Calculations on hexagonal PbGe (space group P6_3mc) (+1.5% equibiaxial strain in (11-20), other strain components zero) with r²SCAN yield a computed band gap of 0.00 eV.